anti-aligned bilayer PtS2 under interlayer sliding (initial stacking AbC AcB, final stacking AbC BaC), sites lettered from the bottom, anions in capitals; LDA (remark: not checked against measurements); monolayer 2D elastic constant C11: 89.9 N/m; monolayer 2D elastic constant C12: 24.9 N/m
anti-aligned bilayer HfSe2 under interlayer sliding (initial stacking AbC AcB, final stacking AbC BaC), under a vertical pressure of 1 GPa, sites lettered from the bottom, anions in capitals; LDA (remark: not checked against measurements); monolayer 2D elastic constant C11: 75.6 N/m; monolayer 2D elastic constant C12: 14.1 N/m